Simulation summary

With r2SCAN+rVV10, we obtain for Sr3Au2 (R-3) a crystal density of 6.70 g/cc, an E_hull (compound itself excluded from the hull) of -9 meV per atom, an atomization energy per atom of 3.35 eV/atom and a density of states at the Fermi energy of 0.54 per eV per atom.
With HSE06, we obtain for MnSi17N24 (Pm) a computed band-gap energy of 2.0 eV.
With r2SCAN+rVV10, we obtain for In2Y4N (I4/mmm) a bulk modulus B of 73 GPa.
With r2SCAN+rVV10, we obtain for kutnohorite CaMnC2O6 a mean atomic volume of 11 Å³/atom.
With r2SCAN, we obtain for LaRhIn5 (P4/mmm) a bulk modulus B of 73 GPa.
With PBEsol, we obtain for Sn7Co2La3 (Cmmm) a net spin moment of 0.0 μB/atom.
With r2SCAN+rVV10, against HSE06's band edges, we obtain for the point defect Rb_{Sr} in AuSr2P (P21/m) a min(E_T − E_V, E_C − E_T) for the deepest defect level of 0.41 eV, a donor ionisation energy (E_C − E_D) of 0.81 eV and a depth of the impurity acceptor level above the top of the valence band of 0.41 eV.
Calculations on Nb2SnO6 (C2/c) with HSE06 yield an enthalpy of formation of -2.4 eV/atom.